* amorphous WO3 with 4.1 OH per nm² (a model of tungsten's native oxide), reaction aniline → NHPh* + H* (by N-H scission), 1.46 nm² cell, gas at 10 Pa: transition-state theory on optB88-vdW//r2SCAN+rVV10 (remark: r2SCAN+rVV10 missed its lab check on sticking probabilities; one patch of a glass that a learned potential made; the product can fall back, so it assumes a further step that takes 1 s; with estimated vibrations) base-10 logarithm of the per-site net rate in s⁻¹ at 150 °C, assuming no competing reactions -8.5, base-10 logarithm of the per-site net rate in s⁻¹ at 250 °C, assuming no competing reactions -9.3, base-10 logarithm of the per-site net rate in s⁻¹ at 350 °C, assuming no competing reactions -10.0, base-10 logarithm of the per-site net rate in s⁻¹ at 450 °C, assuming no competing reactions -10.5
* adsorbed CH3CH2CH3 on Ni/Si-terminated NiSi(111): rev-vdW-DF2 (remark: this method missed its lab check on binding energies) harmonic Gibbs free energy of adsorption at 10 Pa and 200 °C 0.72 eV, harmonic Gibbs free energy of adsorption at 10 Pa and 300 °C 0.93 eV, harmonic Gibbs free energy of adsorption at 10 Pa and 400 °C 1.14 eV
* 4H-SiC, Sc dopant on a Si site, on the 2a site with 4 C neighbours at a mean 1.88 Å: HSE06 (remark: not checked against measurements) emission FWHM at 300 K for electron capture in charge state 0 0.49 eV
* gas-phase reaction Pt(dmae)2 → Pt(dmae) + dmae, dmae: 2-dimethylaminoethoxo: a collision-limit estimate on r2SCAN-D4//PBE0-D3(BJ) (remark: not checked against measurements) common logarithm of an upper bound on the high-pressure-limit rate constant in s⁻¹ at 200 °C -30.5, common logarithm of an upper bound on the high-pressure-limit rate constant in s⁻¹ at 300 °C -21.1, common logarithm of an upper bound on the high-pressure-limit rate constant in s⁻¹ at 400 °C -14.6
* CH3C(C)CH2* on Al-terminated Al3Ta(110): optB88-vdW//rev-vdW-DF2 (remark: the same calculation in rev-vdW-DF2 missed its lab check) ΔEf [CH4(g)/H2(g) reference] 3.97 eV
* the reaction CoCp(CO)2* + H* → Co(CO)2* + CpH* on Al/Co-terminated CoAl(110): harmonic transition-state theory on RPBE//rev-vdW-DF2 (remark: only an estimate, as no saddle converged) 300 °C reverse rate constant per site at unit coverages, log10(k/s⁻¹) 6.5
* LaAuSb2 [P4/nmm, no. 129], r2SCAN structure: HSE06 (remark: without dispersion, so weakly bound layers or chains may lie too far apart) average Fermi velocity 12.0 ×10⁵ m/s
* Al(CH3)Cl* → Al(CH3)* + Cl* on Cu(111): RPBE//rev-vdW-DF2 (remark: the saddle has no imaginary mode on a rigid slab) Ea from the adsorbed reactant 0.37 eV
* Zn2SnO4 [P4122], Bi on Sn's site, in the growth that favours it most, with chemical potentials relative to the elements of -1.73 eV for Bi and -3.41 eV for Sn: r2SCAN with HSE06 band edges (remark: not checked against measurements) defect formation energy ΔHD,q (q = +1, EF = EV) -0.82 eV, defect formation energy ΔHD,q (q = 0, EF = EV) 1.46 eV, defect formation energy ΔHD,q (q = -1, EF = EV) 4.01 eV, defect formation energy at mid-gap 0.82 eV
* gas-phase dissociative electron attachment e⁻ + tBuCOOH → tBu⁻ + HOCO, parent molecule: pivalic acid: B2GP-PLYP-D3(BJ)//ωB97X-D3(BJ) (remark: not checked against measurements) thermodynamic energy threshold E_thr at 0 K 3.90 eV
* the gas-phase dissociative electron attachment e⁻ + SnCl2I2 → SnClI2⁻ + Cl: PBE0-D3(BJ)//ωB97X-D3(BJ) (remark: not checked against measurements) thermodynamic energy threshold E_thr at 0 K -0.49 eV
* ordered Hf0.5Zr0.5O2 [P-1, no. 2], La dopant on a Hf site, an ordered alloy, with the pure elements as reservoirs: HSE06 (remark: a hybrid suits this metal reservoir poorly; not checked against measurements) defect formation energy at mid-gap 2.32 eV, ground-state defect charge for EF − EV = Eg/2 -1 e, defect formation energy ΔHD,q (q = +1, EF = EV) 3.20 eV, defect formation energy ΔHD,q (q = -1, EF = EV) 5.04 eV
* interstitial O in amorphous Ga-Zn oxide (Ga:Zn = 1:5), at a site where it rests at charge 0 as a peroxide ion, with O bonded to Ga at 1.93 Å, Zn at 2.03 Å, Zn at 2.18 Å, and O bonded to Zn at 2.07 Å, Ga at 2.25 Å: HISS (remark: a learned potential made the glass; not checked against measurements, and a related check on crystals missed; a single hole may be bound too weakly; one site in one model) Ec − ε(0/-) 1.49 eV, Ec − ε(-/2-) 1.71 eV, ε(0/-) − Ev 1.91 eV, ε(-/2-) − Ev 1.69 eV
* monoclinic β polymorph of Ga2O3 (C2/m) with Ga-site Si doping (site fraction 8.33%, dopant density 3.2×10²¹/cm³), periodic array of neutral dopants, site beside 4 O, at the undoped r2SCAN lattice, no spin-orbit coupling: HSE06 on r2SCAN geometries (remark: not checked against measurements) ΔEV on doping (host-core aligned) -0.096 eV, Bloch spectral weight of the VB edge 88 %, proportion of the VBM wavefunction residing on Si 0.2 %, ΔE_CBM (doped minus undoped, host cores aligned) -0.384 eV, retained spectral weight at the conduction band minimum (CBM) 98 %, proportion of the CBM wavefunction residing on Si 2.5 %
* gas-phase dissociation CoCp(NH3)⁻ (in loosely held pieces) → Co(NH3)⁻ (as loosely held pieces) + Cp: ωB97M-V//ωB97X-D3(BJ) (remark: not checked against measurements; a structure keeps a stray imaginary mode; the ion is at best metastable; a dipole-bound anion wouldn't show in this basis) ΔE_diss(0 K) 2.64 eV
* BaSi [Cmcm, no. 63], r2SCAN structure, axes c < a < b: HSE06 Sharvin conductance per unit area through the (001) plane 0.123 ×10¹⁵ S/m², Sharvin conductance per unit area through the (100) plane 0.0676 ×10¹⁵ S/m², Sharvin conductance per unit area through the (010) plane 0.0477 ×10¹⁵ S/m², Sharvin conductance per unit area through the (110) plane 0.0695 ×10¹⁵ S/m², Sharvin conductance per unit area through the (101) plane 0.106 ×10¹⁵ S/m², Sharvin conductance per unit area through the (011) plane 0.118 ×10¹⁵ S/m²
* F on O's site in amorphous In-Ga oxide (In:Ga = 2:1), at an O site originally bonded to Ga at 1.83 Å, In at 2.03 Å, In at 2.11 Å: DD-PBE0 (remark: a learned potential made the glass; not checked against measurements; one site in one model) O vacancy filling energy relative to ½F2 (q = 0 empty, q = +1 filled, EF at the CBM, negative if exothermic) -4.16 eV, O vacancy filling energy relative to ½F2 (q = +2 empty, q = +1 filled, EF at the CBM, negative if exothermic) -4.44 eV
* hydroxylated monoclinic ZrO2(-111), with 4.5 bridging OH per nm², bis(cyclopentadienyl)dihydridomolybdenum adsorbed, 1.33 nm² cell: r2SCAN+rVV10 (remark: includes a rearrangement of the surface) d_min(H_molecule–Zr_surface) 2.31 Å, total Bader charge of the adsorbed molecule 0.05 e
* gas-phase dissociative ionization e⁻ + GeH2(NMe3) → GeH(NMe3) + H⁺ + 2 e⁻: B2GP-PLYP-D3(BJ)//ωB97X-D3(BJ) (remark: not checked against measurements) thermodynamic energy threshold E_thr at 0 K 16.52 eV
* clean Co(0001), inhibitor layer of 3-hexyne (bound by hexyne → C6H9* + ½ H2), 1.47 nm² cell: rev-vdW-DF2//r2SCAN+rVV10 (remark: r2SCAN+rVV10 missed its lab check on layers' densities and losses) coverage at saturation, defined by site exhaustion or by further molecules gaining over 2.0 eV less than the first 3.4 molecules per nm²
* vacancy-compensated La-doped ZrO2 (monoclinic, P21/c) with 6.25% La on cation sites and 1.56% vacancies on O sites, clamped to the polar phase's (001) plane at -3% biaxial strain, in its own lowest orientation, one quasi-random Zr30La2O63 cell: r2SCAN+rVV10 volume/cation 34.06 Å³, mean of the two in-plane normal stresses (positive in tension) -12.7 GPa
* diamond-cubic Ge [Fd-3m, no. 227], substitutional Co dopant, in its lowest form at each charge: r2SCAN V_rel (q = -2, EF = VBM) -2.6 Å³, relaxation volume ΔV_rel of the -2 charge state, Fermi energy at the conduction band edge -17.5 Å³, strain derivative of the defect formation energy, dE_f/dε, for biaxial tension in the (001) plane, q = -2, EF at the VBM 15 meV/%, strain coefficient of the formation energy for uniaxial stress along [110], tension positive, charge state q = -2, EF = VBM 7 meV/%
* hydroxyl-covered (0001) face of alpha-Al2O3 with 15.3 bridged OH groups/nm², gain peak (mostly the rock of CH3 bonded to C) in the infrared difference spectrum (after less before, reacting groups only, field normal to the surface, 20 cm-1 line width) of the step O-H* + Hf(MeCp)2Me(OMe) → O-Hf(MeCp)2(OMe)* + CH4, 1.4 nm² cell: r2SCAN+rVV10 (remark: such values missed their lab check in r2SCAN+rVV10; the product may have lower forms) ν̃_harm 1035 1/cm
* reaction Ir(acac)(CO)2* → Ir(acac)(CO)* + CO* on Al/Ir-terminated IrAl(110), acac: acetylacetonate: optB88-vdW//rev-vdW-DF2 (remark: this method puts whole depositions too far uphill) reaction energy at infinite separation of the adsorbed species -0.46 eV